1. InTeI [C2/m], neutral Te-on-I antisite, 36-atom cell, from the pure elements: HSE06+D3(BJ) (remark: doubtful: it includes the strain energy of another functional's geometry) formation energy E_f 2.08 eV
2. Ti4NiAl7 [Immm], neutral vacant Al site (next to 6 Al, 2 Ni and 4 Ti), pure-element reservoirs, 36-atom supercell: DFT (PBEsol) formation energy E_f 2.71 eV
3. Rb2VF4 [I4/mmm], neutral vacant F site (next to 1 V), pure-element reservoirs, 28-atom supercell: DFT-LDA (remark: doubtful: it includes the strain energy of another functional's geometry) formation energy E_f 6.69 eV
4. FeCoPd2 [I4/mmm], neutral Co-on-Fe antisite, 32-atom cell, from the pure elements: MACE-MPA-0 (machine-learned potential) formation energy E_f 0.31 eV
5. SnSi5C4Ge2 [Pm], neutral vacant Si site (site 3 of 5), pure-element reservoirs, 24-atom supercell: DFT (PBEsol) formation energy E_f -0.88 eV
6. Ni5SiSe2, neutral vacant Se site in a sheet, pure-element reservoirs, 32-atom supercell: hybrid DFT (HSE06) (remark: doubtful: it includes the strain energy of another functional's geometry) formation energy E_f 2.11 eV
7. K7TaAs4 [Pmn21], neutral Kr at an interstitial site, pure-element reservoirs, 24-atom supercell: BEEF-vdW (remark: doubtful: it includes the strain energy of another functional's geometry) formation energy E_f 1.64 eV
8. Pt2Cu2Al [R-3m], neutral vacant Cu site, pure-element reservoirs, 35-atom supercell: rev-vdW-DF2 (remark: doubtful: it includes the strain energy of another functional's geometry) formation energy E_f 1.11 eV
9. LiYB4H16 [P-42m], neutral H self-interstitial, pure-element reservoirs, 44-atom supercell: HSE06+D3(BJ) (remark: doubtful: it includes the strain energy of another functional's geometry) formation energy E_f 2.37 eV
10. La3Pt3Ge [P-1], neutral La vacancy (15-fold site), 28-atom cell, from the pure elements: DFT (r2SCAN) formation energy E_f 3.68 eV
11. Ti4Pt4Ge3Si [Cm], neutral Ti vacancy (site 1 of 4), 36-atom cell, from the pure elements: hybrid DFT (HSE06) (remark: doubtful: it includes the strain energy of another functional's geometry) formation energy E_f 5.04 eV
12. Al3B3P4As2 [P3m1], neutral As vacancy (4-fold site), 48-atom cell, from the pure elements: PET-OMat-S+D3(BJ) (machine-learned potential) formation energy E_f 1.09 eV
13. In3Ga3P2Sb4 [Cm], neutral vacant P site (site 1 of 2), pure-element reservoirs, 36-atom supercell: vdW-DF2 (remark: doubtful: it includes the strain energy of another functional's geometry) formation energy E_f -0.09 eV
14. MgAgSn [I4/mmm], neutral vacant Mg site, pure-element reservoirs, 30-atom supercell: r2SCAN+SOC (remark: doubtful: it includes the strain energy of another functional's geometry) formation energy E_f 0.87 eV
15. Sr8AuAs5 [I-4], neutral C at an interstitial site, pure-element reservoirs, 28-atom supercell: SCAN+rVV10 (remark: doubtful: it includes the strain energy of another functional's geometry) formation energy E_f 3.20 eV
16. AgCuIn4 [Cccm], neutral vacant In site (site 2 of 2), pure-element reservoirs, 36-atom supercell: SOGGA (remark: doubtful: it includes the strain energy of another functional's geometry) formation energy E_f 1.10 eV
17. Mg2Pt3Si [R-3m], neutral Mg vacancy, 24-atom cell, from the pure elements: hybrid DFT (HSE06) (remark: doubtful: it includes the strain energy of another functional's geometry) formation energy E_f 2.04 eV
18. CdZn2O3 [Cc], neutral H at an interstitial site, pure-element reservoirs, 36-atom supercell: MACE-MPA-0 (machine-learned potential) formation energy E_f 0.05 eV
19. Sr2Zn4InAl3 [P-4m2], neutral vacant Al site (4-fold site), pure-element reservoirs, 30-atom supercell: SevenNet-0 (machine-learned potential) formation energy E_f 0.55 eV
20. Ba2Mg17 [R-3m], neutral vacant Ba site, 38-atom host supercell, Ba-rich regime: PBEsol+D3(BJ) (remark: doubtful: it includes the strain energy of another functional's geometry) formation energy E_f 3.36 eV
21. La2Y2O [P4/mmm], neutral vacant O site, pure-element reservoirs, 30-atom supercell: r2SCAN+rVV10 formation energy E_f 6.82 eV
22. RbAg3Te2 [P-3m1], neutral H at an interstitial site, pure-element reservoirs, 36-atom supercell: DFT (PBEsol) formation energy E_f 1.12 eV
23. In7P3As4 [Imm2], neutral Cu at an interstitial site, pure-element reservoirs, 28-atom supercell: DFT (r2SCAN) (remark: doubtful) formation energy E_f 1.73 eV
24. CoTeS2 [R-3m], neutral Co on the S site, pure-element reservoirs, 28-atom supercell: r2SCAN+rVV10 formation energy E_f 2.57 eV
25. MgCdSSe [Cm], neutral vacant Mg site (next to 1 S and 3 Se), pure-element reservoirs, 36-atom supercell: PET-OMat-S (machine-learned potential) formation energy E_f 4.71 eV
26. Sn2GeSi9 [P3m1], neutral vacant Si site (site 3 of 9), pure-element reservoirs, 48-atom supercell: mBEEF (remark: doubtful: it includes the strain energy of another functional's geometry) formation energy E_f 2.62 eV
27. InGaSSe [C2/m], neutral vacant Ga site, pure-element reservoirs, 24-atom supercell: HSE06+D3(BJ) (remark: doubtful: it includes the strain energy of another functional's geometry) formation energy E_f 3.47 eV
28. Ga8P3As5 [Cm], neutral P on the As site (site 2 of 5), pure-element reservoirs, 32-atom supercell: DFT (r2SCAN) formation energy E_f -0.13 eV
29. Ti5Nb3C4 [Cm], neutral vacant C site (site 3 of 3), pure-element reservoirs, 24-atom supercell: hybrid DFT (HSE06) (remark: doubtful: it includes the strain energy of another functional's geometry) formation energy E_f 2.94 eV
30. HfTiAl2 [P4/mmm], neutral H interstitial, 32-atom cell, from the pure elements: hybrid DFT (HSE06) (remark: doubtful: it includes the strain energy of another functional's geometry) formation energy E_f -0.05 eV
31. La12Y3Sc [P4/mmm], neutral Sc on the Y site (site 1 of 2), pure-element reservoirs, 32-atom supercell: PET-MAD-S 1.6 (machine-learned potential) (remark: doubtful: it relaxed to a cell whose proportions differ from the given one's by over 8%) formation energy E_f 0.00 eV
32. PtPd5Ag4 [P4/mmm], neutral Pt on the Ag site (site 2 of 2), pure-element reservoirs, 40-atom supercell: MACE-MPA-0 (machine-learned potential) formation energy E_f 0.12 eV